r²SCAN+rVV10 on rescaled PBEsol geometries gives the [11̄0] step on the (110) surface of NiAl [#221] ((2 2 1̄) vicinal model, 5.7 Å terrace width, non-reconstructed one-layer step, energetically preferred edge termination in PBEsol halfway between the chemical potential limits, 7-coordinate Al as its lowest-coordinated atom, aluminum surplus of 0.5 atoms per edge repeat referenced to crystal and terraces) (remark: such dipoles came out smaller than the few measured ones) a step dipole per period along the edge (positive values lower the work function) of 0.256 D. r²SCAN+rVV10 gives a C atom (bonded to F, and to 3 Rh of the surface) of intact adsorbed CF on bare Rh(111) (coverage 1.01 per nm²) a bond distance R(C–F) of 1.32 Å, a shortest C(adsorbate)–Rh(surface) bond length of 1.96 Å, a maximum bond length r_max(C–Rh_surf) of 1.97 Å and a height relative to the topmost heavy atom of the surface before adsorption of 1.2 Å. ωB97M-V//ωB97X-D3(BJ) predicts that the gas-phase dissociative ionization e⁻ + ScMe2(OH) → ScMe(OH)⁺ + CH3 + 2 e⁻ (remark: not checked against measurements) has a thermochemical reaction threshold ΔE(0 K) of 8.95 eV. rev-vdW-DF2 predicts that the reaction Ir(C2H4)2Cp(g) + 49/4 O2(g) → Ir(s) + 9 CO2(g) + 13/2 H2O(g) (remark: this method missed its lab check, putting depositions too far uphill) has a ΔE_el for the reaction of -52.36 eV, a Gibbs free energy change at 200 °C for gaseous reactants and products each at 1 bar of -53.23 eV, a Gibbs free energy change at 300 °C for gaseous reactants and products each at 1 bar of -53.48 eV and a Gibbs free energy change at 400 °C for gaseous reactants and products each at 1 bar of -53.74 eV.